hydroxylated (101) face of α-cristobalite SiO₂ with 4.9 OH nm⁻² present as single silanols, band of the O-H stretch of hydrogen-bonded OH bonded to Si (one mode per cell) at the reacting site before the step O-HfCl3* + N2H4 → O-HfCl2(NHNH2)* + HCl (earlier: HfCl4 binds at O-H and loses Cl as HCl), lateral cell size 1.6 nm² / r²SCAN+rVV10 (remark: not checked against measurements) / infrared intensity (per cell, field normal to the surface): 110 km/mol
HfZrO₄ (HZO) in Pc, monoclinic, H–Sc defect pair (Hᵢ–Sc_Hf), spin magnetic moments of 1 and 0 μB in charge states +1 and 0, respectively, metastable in charge state +1 / DD-r²SCAN (remark: from an extrapolated curve; such values missed their lab check) / relaxation energy (charge +1, from the geometry of charge 0): 1.19 eV / Huang Rhys factor (charge +1, from the geometry of charge 0): 31
Ir(111), with a quarter layer of O in fcc hollows (2×2), surface Ir atom (bonded to 9 Ir, and to Si of the adsorbate; 1.2 Å below the adsorbate-free surface's top heavy atom) beside reacted SiH3(NEt2) (split into C4H11NSi (on Ir and O), OH (with O from the slab, with no bond to the surface) and H (on Ir)), coverage 0.98 per nm² / r²SCAN ΔSCF on r²SCAN+rVV10 geometries (remark: its lab check passed, but had no case like this; other products may be lower) / core-level Ir 4f7/2 binding energy (from the Fermi level, calibrated to one measured line): 60.59 eV / core-level Ir 4f7/2 binding-energy shift (relative to the substrate's own line): -0.22 eV / initial-state part of the Ir 4f7/2 shift (relative to the substrate's own line): -0.40 eV / final-state (screening) part of the Ir 4f7/2 shift (relative to the substrate's own line): 0.18 eV
Si(111), with one H on each top Si atom, etch step (*Si)GeH(OH)2 + H(g) → *Si• + GeH2(OH)2(g) (H• breaking the last Ge-Si back bond, from the Ge side), 1.15 nm² cell / r²SCAN+rVV10 (remark: its k-points omit Γ, so the gap may be too wide) / highest occupied level of the slab (before the step, relative to vacuum): -5.11 eV / lowest unoccupied level of the slab (before the step, relative to vacuum): -3.68 eV / highest occupied level of the slab (after the step, with any gaseous product gone, relative to vacuum): -5.06 eV / lowest unoccupied level of the slab (after the step, with any gaseous product gone, relative to vacuum): -3.96 eV
aqueous [Fe(C2H5O7P2)(H2O)4]⁻, octahedral, quintet, ligand bound by 2 phosphoryl O, protonated at alcohol O and phosphoryl O; ligand, in any protonation state: 1-hydroxyethane-1,1-diphosphonate / ωB97M-V/SMD//B3LYP-D4 with no outer waters / HOMO energy: -8.152 eV / LUMO energy (may be a diffuse state): 0.626 eV / continuum solvation energy: -458.3 kJ/mol / dipole moment (about the center of mass): 21.80 D
HfB₂ (hafnium diboride) in P6/mmm, hexagonal, AlB₂-type phase, stretched in the [2-1-10] direction under uniaxial stress conditions / r²SCAN (remark: past the first instability in r2SCAN) / stiffness of the softest long-wavelength acoustic wave (at 12.5% tensile strain): -141.3 GPa / stiffness of the softest long-wavelength acoustic wave (at 20% tensile strain): -11550.4 GPa
the gas-phase protolysis Mo((CH3)3CN)2(N(CH3)2)2 + CH3CH(CH3)OH → Mo(CH3CH(CH3)O)((CH3)3CN)2(N(CH3)2) + HN(CH3)2 / PW6B95-D3(BJ)//ωB97X-D3(BJ) (remark: the same calculation in ωB97M-V missed its lab check on transition metals' reaction enthalpies) / reaction enthalpy at 298 K: -35.7 kJ/mol
Si vacancy with added 2 H near the interface of pseudomorphic Si0.75Ge0.25 on Si(001), 3.4 Å deep in Si, measured from interface 1 / HSE (remark: one site in one model) / net spin moment (charge state +2): 0.00 μB
a-InGaO (In:Ga = 1:5), Ga atom (bonded to 5 O; 2.21 Å from the defect) at an O vacancy (charge 0; the missing O was bonded to 3 Ga; nearest metals Ga at 1.4 Å, Ga at 1.8 Å, Ga at 2.2 Å, Ga at 3.4 Å and Ga at 3.4 Å) / HSE06 on r²SCAN geometries (remark: such values missed their lab check; a learned potential made the glass) / quadrupole coupling C_Q of ⁷¹Ga: -26.3 MHz
a-InZnO (In:Zn = 1:5), Zn atom (bonded to 4 O; 3.04 Å from the defect) at an O vacancy holding one H (charge +1; as H on metal; the missing O was bonded to 2 In and 1 Zn; nearest metals Zn at 2.0 Å, In at 2.1 Å, In at 2.5 Å, Zn at 2.8 Å and Zn at 3.2 Å) / HSE06 on r²SCAN geometries (remark: such values missed their lab check; a learned potential made the glass) / quadrupole coupling C_Q of ⁶⁷Zn: 8.8 MHz
4H-silicon carbide, Os dopant on a Si site, 4H polytype, charge -1, spin 1/2, on the hexagonal site of Si, about Cs symmetry, nucleus: Si with 4 C at 1.85 to 1.90 Å, 3.09 Å from the atom with the most spin, mean of 2 alike / HSE / net spin on the atom (in its Voronoi cell): 0.045 electrons / net s spin on the atom (in its PAW sphere): 0.002 electrons / net p spin on the atom (in its PAW sphere): 0.002 electrons / net d spin on the atom (in its PAW sphere): 0.010 electrons
hydrogen-terminated germanium (111) with one Ge-H bond per top-layer atom, etch step (*Ge)SiHF2 → *GeH + SiF2(g) (SiF2 leaving), periodic slab with a lateral area of 1.25 nm² / r²SCAN+rVV10 / length of the new Ge-H bond in the product: 1.54 Å
clean (10-10)-oriented AlN surface, C atom (in C5H2F5O2; bonded to O and 2 C, and to N of the surface) of reacted hexafluoroacetylacetone (enol) (split into C5H2F5O2 (on Al and N) and F (on Al)), 1.08 nm⁻² coverage / r²SCAN ΔSCF on r²SCAN+rVV10 geometries (remark: not checked against measurements; other products may be lower) / core-level C 1s binding-energy shift (relative to C bonded to O and 2 C in gaseous Hhfac, 1.31, 1.36 and 1.52 Å from its heavy neighbours): -1.32 eV / initial-state part of the C 1s shift (relative to C bonded to O and 2 C in gaseous Hhfac, 1.31, 1.36 and 1.52 Å from its heavy neighbours): 0.18 eV / final-state (screening) part of the C 1s shift (relative to C bonded to O and 2 C in gaseous Hhfac, 1.31, 1.36 and 1.52 Å from its heavy neighbours): -1.50 eV
Ru/graphene (single adatom) at 1.5% biaxial tension / rev-vdW-DF2 (remark: the same calculation in r2SCAN+rVV10 missed its lab check on metal adatoms) / adsorption energy from the free atom (negative if bound): -2.013 eV
a-In–Ga–Zn–O with cation ratio In:Ga:Zn = 3:1:1, O atom (of a hydroxyl; neighbours Zn at 2.01 Å (which has 4 O), Zn at 2.13 Å (4 O), In at 2.28 Å (5 O); H at 1.031 Å; 1.03 Å from the defect) at interstitial H (charge -1; as a hydroxyl; nearest metals Zn at 2.3 Å, In at 2.5 Å, Zn at 2.5 Å, In at 2.7 Å and In at 3.0 Å) / r²SCAN (remark: not checked against measurements; a learned potential made the glass; metals trap two of the electrons, and in HSE06 such forms are almost never as stable as charge +1; without the cell's charged background, about 0.2 eV higher per unit of positive charge; with the core hole its sign may differ) / initial-state O 1s binding-energy shift (relative to its element's mean in the defect-free film): 0.33 eV / initial-state O 1s binding-energy shift (relative to the same atom without the defect): 0.01 eV
atomic H on acac-precovered Ru(10-15) (2.4 acac/nm²), 1.69 nm² cell, acac: acetylacetonate / RPBE//rev-vdW-DF2 (remark: the same calculation in rev-vdW-DF2 missed its lab check on clean surfaces; the clean surface's cell may differ in width) / change in adsorption energy from the clean surface (positive if weaker): 0.11 eV
CuAu-I ordered InGaAs₂, Ni dopant on a Ga site, ordered alloy, lowest-energy configuration for each charge state / HSE (remark: not checked against measurements) / relaxation volume (charge -1, Fermi level at the valence band top): -4.9 Å³ / relaxation volume (charge -1, Fermi level at the conduction band bottom): -21.6 Å³ / slope of the formation energy with tensile biaxial strain in the (001) plane (charge -1, Fermi level at the valence band top): 24 meV/% / slope of the formation energy with tensile strain under uniaxial stress along [100] of the tetragonal cell (charge -1, Fermi level at the valence band top, minimum over orientations): -9 meV/% / slope of the formation energy with tensile strain under uniaxial stress along [100] of the tetragonal cell (charge -1, Fermi level at the valence band top, maximum over orientations): 33 meV/%
glassy Ga₂O₃, Ga atom (bonded to 5 O; to 4 O without the defect; 2.87 Å from the defect) at an O vacancy holding two H (charge +2; as one H on metal and a hydroxyl; the missing O was bonded to 3 Ga; nearest metals Ga at 1.8 Å, Ga at 1.8 Å, Ga at 2.3 Å, Ga at 2.9 Å and Ga at 3.3 Å) / HSE06 on r²SCAN geometries (remark: such values missed their lab check; a learned potential made the glass) / quadrupole coupling C_Q of ⁷¹Ga: 10.4 MHz
Mg3CdTe4 in P-43m, Co on Mg's site, an ordered alloy / r²SCAN+rVV10 with HSE06 band edges (remark: this method missed its lab check on levels) / zero phonon line (hole capture at charge -1): 2.16 eV / relaxation energy (hole capture at charge -1): 0.19 eV / mean phonon energy (hole capture at charge -1): 23 meV / lower bound on the Huang Rhys factor (hole capture at charge -1): 8.4 / classical barrier to nonradiative capture (hole capture at charge -1): 4.99 eV / emission width at 300 K (hole capture at charge -1): 0.24 eV
uncovered (111) face of CoSi₂ with a terminal silicon–cobalt–silicon trilayer, surface Co atom (bonded to 7 Si, and to Al of the adsorbate; 0.6 Å below the adsorbate-free surface's top heavy atom) beside intact adsorbed Al(NMe2)3, 0.91 nm⁻² coverage / RPBE ΔSCF on r²SCAN+rVV10 geometries (remark: its lab check passed, but had no case like this; its calibration, in a metal, may not carry over) / core-level Co 2p3/2 binding energy (from the Fermi level, calibrated to one measured line): 778.63 eV
perovskite SrZrO3 with 2 Sn for Zr in 8 formula units, one quasi-random cell, stress-free, space group P21/m / r²SCAN+rVV10 (remark: not checked against measurements) / mean bond length of Sr: 2.678 Å / shortest bond of Sr: 2.494 Å / effective coordination number of Sr: 8 / largest displacement of Sr from its ideal site: 0.19 Å / mean bond length of Sn: 2.067 Å / shortest bond of Sn: 2.060 Å
hydroxylated α-Al₂O₃(0001) surface with 15.3 bridging OH groups per nm², band of the bend of OH bonded to two Al and Ru (mixed with the bend of OH bonded to two Al; the 3rd highest in wavenumber of 3 such; 2 modes per cell) at the reacting site after the step O-H* + RuCp2 → O-Ru(C5H5)* + CpH, lateral cell size 1.4 nm² / r²SCAN+rVV10 (remark: not checked against measurements; the product may have lower forms) / infrared intensity (per cell, field normal to the surface): 37 km/mol
6-layer stack of BN in Ab Bc Ab Ca Ab Bc stacking, atomic planes listed from the bottom, A/B/C for anions and a/b/c for cations / rev-vdW-DF2 (remark: not checked against measurements) / spacing between the facing atomic planes of layers 1 and 2 (from the bottom): 3.272 Å / spacing between the facing atomic planes of layers 2 and 3 (from the bottom): 3.261 Å / spacing between the facing atomic planes of layers 3 and 4 (from the bottom): 3.257 Å / spacing between the facing atomic planes of layers 4 and 5 (from the bottom): 3.258 Å / spacing between the facing atomic planes of layers 5 and 6 (from the bottom): 3.272 Å
a-In–Ga–Zn–O with cation ratio In:Ga:Zn = 3:2:1, O atom (neighbours Zn at 2.00 Å (which has 3 O), Zn at 2.10 Å (4 O), In at 2.10 Å (4 O), In at 2.35 Å (5 O); 2.47 Å from the defect) at an O vacancy holding two H (charge 0; as two H on metals; the missing O was bonded to 1 In, 1 Ga and 1 Zn; nearest metals Ga at 1.8 Å, Zn at 1.9 Å, In at 2.2 Å, Ga at 3.2 Å and Ga at 3.5 Å) / HSE06 on r²SCAN geometries (remark: such values missed their lab check; a learned potential made the glass; the sign means little, as η is near 1) / quadrupole coupling C_Q of ¹⁷O: 1.12 MHz / field-gradient asymmetry η: 0.95
the aqueous cleavage of the Si-N bond of SiF3-NHSi(OH)3 (a cluster model of silicon nitride) by water (helped by H3PO4), 3 further explicit waters, etchant at 1 mol/L, associative path / ωB97M-V/C-PCM//B3LYP-D4 (remark: this method missed its lab check) / Gibbs energy of the reactant complex relative to the separated reactants (25 °C): 19.4 kJ/mol / Gibbs energy of the first transition state relative to the separated reactants (Si-O forms, 25 °C): 34.2 kJ/mol / Gibbs energy of the first intermediate relative to the separated reactants (adduct, 25 °C): 15.1 kJ/mol / Gibbs energy of the second transition state relative to the separated reactants (H transfer, 25 °C): 34.7 kJ/mol / Gibbs energy of the second intermediate relative to the separated reactants (adduct, 25 °C): -9.9 kJ/mol / Gibbs energy of the third transition state relative to the separated reactants (Si-O forms, 25 °C): 9.1 kJ/mol
CH on Si-precovered (15.3 nm⁻²) Ni-terminated δ-Ni₂Si(100), b<a<c, simulation cell of 1.05 nm² in the surface plane / RPBE//rev-vdW-DF2 (remark: the same calculation in rev-vdW-DF2 missed its lab check on clean surfaces) / formation energy (against CH4(g) and H2(g)): 0.91 eV / change in adsorption energy from the clean surface (positive if weaker): -1.07 eV
monoclinic zirconia, Mg–Ge defect pair (Mg_Zr–Ge_Zr), in the q = -2 charge state / r²SCAN (remark: such values missed their lab check) / initial-state O 1s binding-energy shift from the perfect crystal (one atom 3.0 Å from the defect's centre, the highest in value of 3 sorts there): -0.20 eV / initial-state O 1s binding-energy shift from the perfect crystal (one atom 3.3 Å from the defect's centre, the lower in value of 2 sorts there): -1.03 eV / initial-state O 1s binding-energy shift from the perfect crystal (one atom 3.3 Å from the defect's centre, the higher in value of 2 sorts there): -0.07 eV / initial-state O 1s binding-energy shift from the perfect crystal (one atom 3.9 Å from the defect's centre): -0.24 eV / initial-state O 1s binding-energy shift from the perfect crystal (one atom 4.0 Å from the defect's centre): -0.79 eV / initial-state O 1s binding-energy shift from the perfect crystal (one atom 4.2 Å from the defect's centre): -0.80 eV
GaAs (F-43m) with Sn on 3.12% of the As sites (6.9×10²⁰ cm⁻³), periodic array of neutral dopants, at the undoped r2SCAN lattice, no spin-orbit coupling / LAK on r²SCAN geometries (remark: not checked against measurements) / dopant scattering potential for holes (rms matrix element times cell volume, between states 0.55 Å⁻¹ apart and 0.27 eV from the band edge): 160 eV Å³
HfS₂ (P-3m1) with 2.08% of the S sites occupied by Cl (6.2×10²⁰ cm⁻³), layered crystal in bulk form, neutral dopant superlattice, r2SCAN+rVV10 cell parameters of the undoped host, SOC excluded / r²SCAN on r²SCAN+rVV10 geometries (remark: not checked against measurements) / Fermi level above the conduction band edge (undoped host with as many electrons in jellium): 0.112 eV
TiTaN₂ in I4₁/amd, tetragonal, Be dopant on a Ti site, atomically ordered alloy / RPBE on r²SCAN geometries (remark: not checked against measurements) / solution energy (against bulk Be and bulk Ti): 1.83 eV
SiO2 on Si(001), Si atom (bonded to 3 Si at 2.31 to 2.34 Å and 1 In at 2.52 Å; bonded to the added In; 5.2 Å into the Si from the interface) at In on Si's site with added H (charge 0; 3.2 Å into the Si from the interface) in a stack / PBEsol ΔSCF on HSE06 geometries (remark: atoms' shifts narrowly missed their lab check; one small model of the interface; the frozen core made Si's shifts 12% too large in test molecules) / core-level Si 2p binding-energy shift (relative to the same atom without the defect): -0.34 eV / initial-state part of the Si 2p shift (relative to the same atom without the defect): -0.28 eV / final-state (screening) part of the Si 2p shift (relative to the same atom without the defect): -0.06 eV
TiN (titanium nitride) in Fm-3m, cubic, vacancy-assisted Ir migration, on the Ti sublattice, in a pair with one Ti vacancy / PBEsol on r²SCAN geometries (remark: not checked against measurements) / solute-vacancy binding energy (positive if they attract): 0.41 eV